At the DFT (PBEsol) level, V$_2$CuPd$_5$ (I4/mmm) shows a bulk modulus of 202 GPa.
At the DFT (LDA) level, In$_2$Se$_2$BrI (Cm) (remark: doubtful: it relaxed to a cell whose proportions differ from the given one's by over 8%) shows a bulk modulus of 21 GPa.
According to DFT (PBEsol), MgPt3O6 (Cmmm) has a bulk modulus of 210 GPa.
At the SevenNet-0 (machine-learned potential) level, SrCaAl$_4$Pt$_2$Pb$_2$ (Amm2) (remark: doubtful: it relaxed to a cell whose proportions differ from the given one's by over 8%) shows a bulk modulus of 43 GPa.
At the PET-OMat-S (machine-learned potential) level, InPdAu6 (I4/mmm) shows a bulk modulus of 126 GPa.
At the SevenNet-l3i5+D3(BJ) (machine-learned potential) level, Rb$_2$CaZnF$_6$ (Fm-3m) shows a bulk modulus of 60 GPa.
At the hybrid DFT (HSE06) level, Ba$_3$HgN$_2$O (P4/mmm) shows a bulk modulus of 61 GPa.
At the MACE-MPA-0 (machine-learned potential) level, Zr2VCr (R-3m) shows a bulk modulus of 91 GPa.